Computed values

With r2SCAN+rVV10, we obtain for an N atom (in C2H6N; bonded to 2 C, and to 2 Ru of the surface) of reacted Ta(NMe2)5 (split into C8H24N4Ta (on Ru) and C2H6N (on Ru)) on bare Ru(0001) (coverage 0.99 per nm²) (remark: other products may be lower) a shortest bond length N-C of 1.46 Å, a longest bond length N-C of 1.47 Å, a shortest bond length N-Ru (to the surface) of 2.13 Å, a longest bond length N-Ru (to the surface) of 2.20 Å and a height above the adsorbate-free surface's top heavy atom of 1.8 Å.

Calculations on an N atom (bonded to 2 C, and to Hf of the surface) of intact adsorbed imidazole on hydroxylated (-111) face of monoclinic-phase HfO2 bearing 2.3 terminal and 2.3 bridging OH groups per square nanometer (surface coverage 0.76 nm⁻²) with r2SCAN+rVV10 yield a shortest bond length N-C of 1.32 Å, a longest bond length N-C of 1.38 Å, a bond length N-Hf (to the surface) of 2.33 Å and a height above the adsorbate-free surface's top heavy atom of 0.7 Å.

With r2SCAN+rVV10, we obtain for an N atom (in C2H6N; bonded to 2 C, and to 2 Zn of the surface; one of 2 alike) of the adsorbed product of the step Hf(NMe2)3* → Hf(NMe2)2* + NMe2* (earlier: Hf(NMe2)4 dissociates at its bond to NMe2) on bare w-ZnO(10-10) (surface coverage 0.75 nm⁻²) (remark: the product may have lower forms) a shortest bond length N-C of 1.46 Å, a longest bond length N-C of 1.47 Å, a shortest bond length N-Zn (to the surface) of 1.96 Å, a longest bond length N-Zn (to the surface) of 2.08 Å and a height above the adsorbate-free surface's top heavy atom of 1.9 Å.

Calculations on an N atom (bonded to 2 C, and to Si of the surface) of intact adsorbed imidazole on surface of dried amorphous SiO2, with exposed Si atoms under strain and 1.4 free OH per square nanometre (surface coverage 0.69 nm⁻²) with r2SCAN+rVV10 (remark: one small patch, and a learned potential made the glass; the surface is metastable, as it has a lower form) yield a shortest bond length N-C of 1.33 Å, a longest bond length N-C of 1.38 Å, a bond length N-Si (to the surface) of 1.87 Å and a height above the adsorbate-free surface's top heavy atom of 0.1 Å.

With r2SCAN+rVV10, we obtain for an N atom (bonded to 2 C and Si, and to Zn of the surface) of intact adsorbed SiH3(NMe2) on clean surface of InGaZnO4 in the amorphous phase (surface coverage 0.86 nm⁻²) (remark: one small patch, and a learned potential made the glass; at best metastable, as a reacted form is lower) a shortest bond length N-C of 1.47 Å, a longest bond length N-C of 1.48 Å, a bond length N-Si of 1.93 Å, a bond length N-Zn (to the surface) of 2.00 Å and a height above the adsorbate-free surface's top heavy atom of 0.4 Å.

With r2SCAN+rVV10, we obtain for an N atom (bonded to 2 C and Zr, and to Mo of the surface; one of 3 alike) of intact adsorbed ZrCp(NMe2)3 on Mo(110)-(2×1) with 0.5 ML of O in threefold hollow sites (surface coverage 0.89 nm⁻²) (remark: at best metastable, as a reacted form is lower) a shortest bond length N-C of 1.46 Å, a longest bond length N-C of 1.47 Å, a bond length N-Zr of 2.40 Å, a bond length N-Mo (to the surface) of 2.41 Å and a height above the adsorbate-free surface's top heavy atom of 1.3 Å.

Calculations on an N atom (in C2H6N; bonded to 2 C, and to 2 Pd of the surface) of the adsorbed product of the step SiMe3(NMe2) → SiMe3* + NMe2* on bare Pd(111) (coverage 0.95 per nm²) with r2SCAN+rVV10 (remark: the product may have lower forms) yield a shortest bond length N-C of 1.46 Å, a longest bond length N-C of 1.47 Å, a bond length N-Pd (to the surface) of 2.09 Å and a height above the adsorbate-free surface's top heavy atom of 1.7 Å.

With r2SCAN+rVV10, we obtain for an N atom (in C6H14NSi; bonded to 2 C and Si) of reacted SiH3(NiPr2) (split into C6H14NSi (on Ir and O), 2 × H (on Ir) and OH (with O from the slab, with no bond to the surface)) on Ir(111), with a quarter layer of O in fcc hollows (2×2) (coverage 0.98 per nm²) (remark: other products may be lower) a shortest bond length N-C of 1.48 Å, a longest bond length N-C of 1.49 Å, a bond length N-Si of 1.70 Å and a height above the adsorbate-free surface's top heavy atom of 2.1 Å.

With r2SCAN+rVV10, we obtain for an N atom (bonded to 2 C and Si, and to Si of the surface; one of 2 alike) of intact adsorbed SiH(NMe2)3 on CoSi2(111) (bare, Si-Co-Si termination) (surface coverage 0.91 nm⁻²) (remark: at best metastable, as a reacted form is lower) a shortest bond length N-C of 1.49 Å, a longest bond length N-C of 1.50 Å, a bond length N-Si of 1.81 Å, a bond length N-Si (to the surface) of 2.09 Å and a height above the adsorbate-free surface's top heavy atom of 2.1 Å.

Calculations on an N atom (in C2H6N; bonded to 2 C, and to Al and Ru of the surface) of reacted Sn(NMe2)4 (split into C6H18N3Sn (on Al and Ru) and C2H6N (on Al and Ru)) on bare RuAl(110) (coverage 1.00 per nm²) with r2SCAN+rVV10 (remark: other products may be lower) yield a shortest bond length N-C of 1.46 Å, a longest bond length N-C of 1.47 Å, a bond length N-Al (to the surface) of 1.96 Å, a bond length N-Ru (to the surface) of 2.21 Å and a height above the adsorbate-free surface's top heavy atom of 1.7 Å.

With r2SCAN+rVV10, we obtain for an N atom (bonded to 2 C and Si, and to Ti of the surface; one of 2 alike) of intact adsorbed SiH(NMe2)3 on bare TiN (100) substrate (surface coverage 0.86 nm⁻²) a shortest bond length N-C of 1.47 Å, a longest bond length N-C of 1.48 Å, a bond length N-Si of 1.97 Å, a bond length N-Ti (to the surface) of 2.29 Å and a height above the adsorbate-free surface's top heavy atom of 2.2 Å.

Calculations on an N atom (in C9H17N2Zr; bonded to 2 C and Zr; accepting an H bond from O; one of 2 alike) of the adsorbed product of the step O-H* + ZrCp(NMe2)3 → O-Zr(C5H5)(NMe2)2* + HNMe2 on hydroxylated hexagonal La2O3(0001), with 10.0 OH per nm² (coverage 0.83 per nm²) with r2SCAN+rVV10 (remark: one of several forms of this termination; the surface is metastable, as it has a lower form; the product may have lower forms) yield a shortest bond length N-C of 1.44 Å, a longest bond length N-C of 1.45 Å, a bond length N-Zr of 2.18 Å, a hydrogen-bond length from H to its acceptor (accepted from O) of 2.16 Å and a height above the adsorbate-free surface's top heavy atom of 2.1 Å.

Calculations on an N atom (bonded to 3 C; one of 2 alike) of intact adsorbed 1,3-dimethylimidazol-2-ylidene on bare (111)-oriented copper surface (surface coverage 1.14 nm⁻²) with r2SCAN+rVV10 yield a shortest bond length N-C of 1.37 Å, a longest bond length N-C of 1.45 Å and a height above the adsorbate-free surface's top heavy atom of 3.2 Å.

Calculations on an N atom (in C9H24HfN3; bonded to 2 C and Hf; one of 3 alike) of the adsorbed product of the step O-H* + Hf(NEtMe)4 → O-Hf(NEtMe)3* + HNEtMe on hydroxylated β-Ga2O3(010), with 5.8 terminal OH and 5.8 bridging OH per nm² (coverage 0.73 per nm²) with r2SCAN+rVV10 (remark: the product may have lower forms) yield a shortest bond length N-C of 1.45 Å, a longest bond length N-C of 1.46 Å, a bond length N-Hf of 2.08 Å and a height above the adsorbate-free surface's top heavy atom of 1.3 Å.